Calculated properties

Formula & Space group & System & Functional & Remark & Result \\
\hline
(2×1)-reconstructed Si$_{0.5}$Ge$_{0.5}$(100) surface with each dimer atom terminated by one hydrogen atom & - & etch step (*Ge)(*Si)(*SiH)GeH + F2(g) → (*Si)(*SiH)GeHF + *GeF (F2 breaking the Ge-Ge back bond), at the Ge that starts bonded to H at 1.54, Si at 2.40, Si at 2.46 and Ge at 2.44 Å, whose 2.44 Å bond breaks, 1.22 nm² cell & r2SCAN+rVV10 & not checked against measurements; one random arrangement of the alloy & ΔE$_{rxn}$ from isolated reactants to product -5.48 eV \\
chlorine substituting for oxygen in amorphous indium gallium zinc oxide (In:Ga:Zn = 2:3:1) & - & mean over sites & HISS + transition-state theory with r2SCAN prefactors & a learned potential made the glass; not checked against measurements; a lower hop is often missed; one hop doesn't show how mobile it is & log10 of the Cl hopping rate in s⁻¹ over the lowest barrier, charge state +1, at 100 °C -5.5; log10 of the Cl hopping rate in s⁻¹ over the lowest barrier, charge state +1, at 250 °C -0.1; log10 of the Cl hopping rate in s⁻¹ over the lowest barrier, charge state +1, at 400 °C 2.9 \\
a-In-Zn-O (cation ratio In:Zn = 5:1) & - & H atom (neighbours In at 1.87 Å (which has 5 O), In at 1.99 Å (4 O); nearest O at 2.43 and 2.67 Å) at an O vacancy with one H 3.7 Å away (charge -1; as H on metal; the missing O was bonded to 3 In; the metals nearest to the vacant site are In at 1.9 Å, In at 2.0 Å, In at 2.4 Å, In at 2.7 Å and Zn at 4.0 Å) & r2SCAN meta-GGA & such values missed their lab check, which had only other elements; a learned potential made the glass; the structure isn't a minimum in HSE06; it may ionize in a larger cell; metals trap two of the electrons, and in HSE06 such forms are almost never as stable as charge +1 & ²H quadrupole coupling constant C_Q 0.036 MHz; quadrupole asymmetry parameter η 0.88 \\
amorphous InGaZnO4 with 6.9 OH per nm² & - & band of the bend of OH bonded to Ga and In (mixed with the antisymmetric deformation of SiH3 bonded to O; umbrella of SiH3 bonded to O; the higher in wavenumber of 2 such; one mode per cell) at the reacting site after the step O-H* + SiH3(NiPr2) → O-SiH3* + HNiPr2, 1.2 nm² cell & GGA-PBEsol & not checked against measurements; one small patch, and a learned potential made the glass; the product may have lower forms & per-cell infrared absorption intensity for light polarized normal to the surface 19 km/mol \\
reaction CH$_2$* + O* → CH* + OH* on the Ir(100) surface & - & - & rev-vdW-DF2 & - & C–H distance in the transition state, breaking bond 1.33 Å; d(H–O) at the transition state for the incipient bond 1.27 Å; absolute value of the transition-state imaginary frequency, frozen slab 1435 cm⁻¹; transition-state net Bader charge of the adsorbate -0.82 e; ΔE$_{ZPE}$‡ for the forward reaction -0.14 eV \\
a-In-Ga-O (cation ratio In:Ga = 1:2) & - & O atom (bonded to 2 In and 1 Ga; to 3 In and 1 Ga without the defect; 1.56 Å from the defect) at interstitial H (charge -1; as a hydroxyl; nearest metals In at 2.5 Å, In at 2.5 Å, In at 2.5 Å, Ga at 2.9 Å and Ga at 3.1 Å) & r2SCAN meta-GGA & not checked against measurements; a learned potential made the glass; metals trap two of the electrons, and in HSE06 such forms are almost never as stable as charge +1; includes a lasting rearrangement of the glass; without the cell's charged background, about 0.2 eV higher per unit of positive charge; with the core hole its sign may differ & initial-state O 1s core-level binding energy shift relative to the O average in the defect-free film 0.47 eV; initial-state contribution to the O 1s binding energy shift, referenced to the same atom with no defect present 0.42 eV \\
H-decorated V_O near the interface between the (100) face of orthorhombic Hf$_{0.5}$Zr$_{0.5}$O$_2$ and amorphous SiO$_2$ & - & 5.7 Å into the amorphous SiO2 from interface 1 & r2SCAN meta-GGA & one site in one model; one charge is only metastable; the same calculation in HSE06 missed its lab check & ε(0/-1) − E$_{VBM}$ (orthorhombic Hf$_{0.5}$Zr$_{0.5}$O$_2$) 4.46 eV \\
C-for-Si substitution in the near-interface region of the SiO$_2$/4H-SiC(1$\bar{1}$00) stack & - & 0.3 Å into the 4H-SiC from interface 2, at a site bonded to 3 C + 1 O & HSE06 hybrid DFT & one site in one model & net magnetic moment (spin only) in charge state -2 0.00 μ_B; minimum bond length at the C atom (C–C bond), charge state -2 1.605 Å; IAO atomic charge of C for the defect in charge state -2 -0.26 e \\
gas-phase dissociative ionization e⁻ + NbF4(NHtBu) → NbF3(NHtBu) + F⁺ + 2 e⁻ & - & - & B2GP-PLYP-D3(BJ)//ωB97X-D3(BJ) & not checked against measurements & 0 K thermochemical threshold energy 22.65 eV \\
rhombohedral Bi2Se3 & R-3m & interstitial K & DD-RSH-CAM & - & nearest-neighbor K-Se distance (charge state +1) 2.97 Å \\
non-crystalline In–Ga–Zn oxide with [In]:[Ga]:[Zn] = 2:1:3 & - & In atom (bonded to 5 O; 3.55 Å from the defect) at interstitial H (charge -1; as H on metal; nearest metals In at 1.9 Å, In at 2.5 Å, In at 2.5 Å, Zn at 2.5 Å and Ga at 2.7 Å) & LAK on r2SCAN geometries & such values missed their lab check, which had only other elements; a learned potential made the glass; usually not the lowest form at this charge & quadrupole coupling constant C_Q of ¹¹⁵In 275 MHz \\
gaseous SbHBr2 & - & name: dibromohydridoantimony & binary-encounter-Bethe (BEB) theory on G0W0 levels//ωB97X-D3(BJ) & not checked against measurements & electron-impact total ionization cross section (TICS) at 70 eV 13.7 Å²; electron-impact total ionization cross section (TICS) at 100 eV 12.6 Å²; electron-impact total ionization cross section (TICS) at 200 eV 9.18 Å²; electron-impact total ionization cross section (TICS) at 500 eV 5.04 Å²; electron-impact total ionization cross section (TICS) at 1000 eV 2.97 Å² \\
tetragonal Ti$_2$CN & I4$_1$/amd & migration of the Cr interstitial, an ordered alloy & r2SCAN meta-GGA & not checked against measurements & migration barrier E$_m$ (∥ [100]) 0.52 eV; migration barrier in all three dimensions 1.03 eV; highest saddle-point energy along the Cr diffusion path relative to bulk Cr 7.97 eV \\
bare TiO$_2$-terminated tetragonal SrTiO$_3$(001) after adsorption of 5.0 HBr per nm² & - & 1.21 nm² cell & r2SCAN+rVV10 & a rebuilt layer, which a real surface needn't reach & mean q$_{Bader}$(O) before modification, lifted surface O bonded to 2 added H atoms -1.25 e; average Bader charge after modification on lifted surface O bonded to 2 added H -1.23 e; average length on the unmodified surface of the back bonds to Ti that stay intact, for surface O later lifted and bonded to 2 added H 1.860 Å; final mean length of the O–Ti back bonds that survive modification, for surface O lifted and bonded to 2 added H 2.121 Å \\
dissociation of adsorbed CH$_2$C(O)CHC(CH)O into adsorbed CH$_2$CCHC(CH)O and O on the Al/Ru-terminated RuAl(110) surface & - & - & optB88-vdW//rev-vdW-DF2 & the same calculation in rev-vdW-DF2 missed its lab check & activation barrier relative to the adsorbed reactant 0.88 eV \\
cubic Al$_3$GaP$_4$ & P$\bar{4}$3m & W substituting for Ga (WGa), an ordered alloy & r2SCAN with HSE06 band edges & - & zero-phonon line energy E$_{ZPL}$ for capture of a hole by the defect with charge 0 1.61 eV; reorganization energy for hole capture by the q = 0 defect 0.09 eV; luminescence band width at 300 K for capture of a hole by the defect with charge 0 0.16 eV \\
(100) ScF$_3$ at the fivefold site & - & ligand transfer F* + HCOOH → HCOO* + HF, which hands HCOO to a top Sc atom (originally bonded to 5 F), 1.62 nm² cell & transition-state theory on HSE06-D3(BJ)//r2SCAN+rVV10 & r2SCAN+rVV10 missed its lab check on barriers; a lower path may exist & log10 of the surface reaction rate constant in s⁻¹ at 150 °C, from the adsorbed state -9.5; log10 of the surface reaction rate constant in s⁻¹ at 250 °C, from the adsorbed state -5.3; log10 of the surface reaction rate constant in s⁻¹ at 350 °C, from the adsorbed state -2.5 \\
transition-state structure for O diffusing into the W(110) slab & - & the most weakly bound atom of an adsorbed layer of 5.3 O atoms/nm² (3 per cell), with the others left on the surface, between its most stable site on the surface and that up to 2.15 Å deep & rev-vdW-DF2 & the saddle leads to a state with another adatom moved & O vibrational frequency (lower of two transverse modes, frozen lattice) 557 cm⁻¹; ν$_⊥$(O) (higher of two modes perpendicular to the path, fixed host) 622 cm⁻¹ \\
β-Si3N4 & P63/m & Al on Si's site next to Si on N's site, in its lowest form at each charge & DD-r2SCAN & the pair may not be bound; not checked against measurements & charge-state transition level (0/2+) referenced to the VBM 2.40 eV; pressure coefficient of ε(+2/0) − E$_V$ 30 meV/GPa; rate of change with pressure of E$_C$ − E$_T$ for the (+2/0) level -15 meV/GPa \\
a-Ga-Zn-O (cation ratio Ga:Zn = 1:1) & - & O atom (bonded to 2 Ga and 1 Zn; 3.09 Å from the defect) at interstitial H (charge +1; as a hydroxyl; nearest metals Ga at 2.3 Å, Ga at 2.3 Å, Zn at 2.4 Å, Ga at 2.7 Å and Zn at 3.0 Å) & HSE06 on r2SCAN geometries & such values missed their lab check; a learned potential made the glass; includes a lasting rearrangement of the glass & ¹⁷O QCC (C_Q) 5.78 MHz \\
gaseous Co(SiH3)(CO) & - & name: carbonyl(silyl)cobalt & binary-encounter-Bethe (BEB) theory on G0W0 levels//ωB97X-D3(BJ) & not checked against measurements & maximum total electron-impact ionization cross section 11.8 Å²; energy of the electron-impact ionisation cross-section maximum 78 eV \\
wurtzite ZnS containing 33.3 at.% calcium relative to total cations & - & stress-free, one quasi-random Zn32Ca16S48 cell, single domain & r2SCAN+rVV10 & - & clamped-ion term e33^(0) -0.49 C m⁻²; ionic contribution to the piezoelectric coefficient e33 1.47 C m⁻²; C33 (clamped-ion) 142 GPa \\
product adduct in the gas-phase ligand-exchange reaction of NiCl$_2$ with Ga(CH$_3$)$_3$ to give Ni(CH$_3$)Cl and Ga(CH$_3$)$_2$Cl & - & triplet & PBE0-D3(BJ)//ωB97X-D3(BJ) & not checked against measurements & enthalpy minus the summed enthalpies of the isolated reactants, all at 298 K -131.3 kJ mol⁻¹ \\
the reaction CH3CH(CH3)OH* → CH3C(CH3)OH* + H* on Mo(110) precovered with 5.3 I per nm² & - & 1.12 nm² cell & optB88-vdW//rev-vdW-DF2 & the same calculation in rev-vdW-DF2 missed its lab check on clean surfaces' barriers; the layer rearranges into a higher form than its reference, and a lower one may exist & activation barrier relative to the adsorbed reactant 1.81 eV; transition-state energy referenced to the vapor-phase reactant 1.00 eV; change in transition-state energy from the clean surface, with both energies relative to the gas 1.13 eV \\
BH$_2$N(C(CH$_3$)(NCH$_3$))(CH$_3$)* → Me-amd* + BH$_2$* on the Co(0001) surface & - & Me-amd: N,N'-dimethylacetamidinate & harmonic transition-state theory on optB88-vdW//rev-vdW-DF2 & the same calculation in rev-vdW-DF2 missed its lab check on barriers; a lower, chelated state may have been missed & log10 of the forward rate coefficient in s⁻¹ at 200 °C 5.4; log10 of the forward rate coefficient in s⁻¹ at 300 °C 6.9; log10 of the forward rate coefficient in s⁻¹ at 400 °C 7.9 \\
product complex of the gas-phase protolysis Ru(acac)2(CO)2 + HCl → Ru(acac)Cl(CO)2 + Hacac & - & singlet; Hacac: acetylacetone (enol), acac: acetylacetonate & PBE0-D3(BJ)//ωB97X-D3(BJ) & not checked against measurements & enthalpy minus the summed enthalpies of the isolated reactants, all at 298 K -46.9 kJ mol⁻¹ \\
hydroxylated monoclinic HfO$_2$($\bar{1}$11) with terminal and bridging OH densities of 2.3 and 2.3 nm⁻² respectively & - & band of the torsion of OH bonded to Hf (mixed with the motion of the slab's own bonds; one mode per cell) at the reacting site before the step O-H* + Si2Cl6 → O-Si(SiCl3)Cl2* + HCl (SiCl3 = trichlorosilyl), 1.3 nm² cell & GGA-PBEsol & not checked against measurements; less sure, as it couples to atoms that were held & per-cell infrared absorption intensity for light polarized normal to the surface 29 km/mol \\
an extra Ir atom in amorphous Hf2Si2O5N2 & - & Fermi level at mid-gap & DD-PBE0 on r2SCAN geometries & not checked against measurements; a learned potential made the glass; no lower charge was tried & ground-state charge state 1 e \\
ZnO (P63mc) at a doping level of 2.6×10²¹ cm⁻³ (6.25% substitution of Zn by Ti) & - & periodic array of neutral dopants, at the undoped r2SCAN lattice, site symmetry m, no spin-orbit coupling & TASK on r2SCAN geometries & not checked against measurements; another form is close in energy, and other methods may prefer it & E$_F$ − E$_C$ (rigid-band approximation, undoped host at the same electron concentration) 1.711 eV; density of states at the Fermi energy for a rigid-band model of the pristine host with equal electron density 3.2e+21 per eV per cm³ \\
Sc,Mo:HfO$_2$, orthorhombic Pbcn, 6.25% Sc + 3.12% Mo on cation sites & - & stress-free, one quasi-random Hf29Sc2MoO64 cell & r2SCAN+rVV10 & - & average AIM (Bader) charge of Sc 2.15 e; average AIM (Bader) charge of Hf 2.74 e; average AIM (Bader) charge of Mo 2.90 e; average AIM (Bader) charge of O -1.35 e \\
gaseous InF3(PMe3) & - & name: trifluoro(trimethylphosphine)indium & G0W0@ωB97X-D3(BJ)//ωB97X-D3(BJ) & - & BE of occupied level 1 (levels counted from the highest, degeneracies grouped) 10.9 eV \\
the transition state for diffusion of C into the Si/Ti-terminated C54-TiSi2(131) surface & - & axes a < b < c, 1.4 C atoms/nm², between its most stable site on the surface and that up to 2.15 Å deep & rev-vdW-DF2 & the highest saddle may be that of a move along the surface; rough, as the saddle is mainly a motion of other atoms; the saddle leads to a state with a displaced host atom & C vibrational frequency (lower of two transverse modes, frozen lattice) 421 cm⁻¹; ν$_⊥$(C) (higher of two modes perpendicular to the path, fixed host) 668 cm⁻¹ \\